First-principles data

compound & space group & system & method & remark & result & experimental value \\
\hline
Rb2Zn2ZrSeS4 & Cmcm & - & DFT-HSE06 & - & computed minimum direct band gap 0.98 eV; computed Eg^SOC 0.93 eV & - \\
Rb3AuIn8 & I-4m2 & - & r2SCAN+rVV10 & - & weighted surface energy of the Wulff shape 0.48 J m-2; flatness of the minimum-surface-energy crystal shape 1; equilibrium crystal shape (ECS) elongation 1.19; particle sphericity from the Wulff construction 0.93; formation energy E_f of 5 nm NPs -0.121 eV atom⁻¹ & - \\
Al4Ra & I4/mmm & - & r2SCAN, from the Fermi surface & - & mean plasma energy ħω_p 3.56 eV & - \\
bixbyite Al2O3 & Ia-3 & - & DFT-r2SCAN & - & crystallographic density Dx 3.86 g/cm^3; E_hull (compound itself excluded from the hull) 40 meV atom⁻¹; cohesive energy 6.41 eV atom⁻¹ & Al2O3 (corundum, R-3c): density 3.99 g/cm³ (ruby); Al2O3 (phase not stated): cohesive energy 3076 kJ/mol, or 6.3761 eV per atom (298 K, enthalpy of atomisation at 298.15 K) \\
FeNi3 & C2/m & - & DFT-r2SCAN & - & largest atom-resolved magnetic moment 3.15 μ_B; magnetization 1.40 T; absolute value of the spin polarization at EF 51 %; min(E_non-FM) − EFM 50 meV per magnetic atom & FeNi3 (Cu3Au type, Pm-3m): ordered moment 2.97 μB (for Fe, ordered, neutron diffraction), saturation magnetisation 1.257 T (ordered, approximate) \\
Rb7Al6Si6 & I4mm & - & r2SCAN+rVV10 & - & mean atomic volume 33 A^3/atom & - \\
Ba2Sr3CaSi2O10 & Cmcm & (111) surface & the study of a molecule's splitting in DFT (r2SCAN, on a path from the gas that only a learned potential relaxed) & on (111) & dissociative adsorption barrier of gas-phase H2 (r2SCAN) 0 eV & - \\
Fe3Si5Y2 & P4/mnc & - & DFT-r2SCAN & - & shear modulus μ 108 GPa; elastic modulus (E) 257 GPa & - \\
Cl6K2PbSn & P2_1/c & (1 1 -1) surface plane & r2SCAN+rVV10 & perhaps lowered by a distortion & surface formation energy 0.2 J m-2 & - \\
Cu3SnTa3O11 & R-3c & - & r2SCAN+U & - & crystallographic density Dx 8.06 g/cm^3; E_hull (compound itself excluded from the hull) 17 meV atom⁻¹ & - \\
Li2O6PbTe & C2 & - & r2SCAN+rVV10 & - & shear modulus μ 36.7 GPa; elastic modulus (E) 95.8 GPa & - \\
Nb4CuC3Bi & P3m1 & - & DFT-r2SCAN & - & mean atomic volume 14 A^3/atom & - \\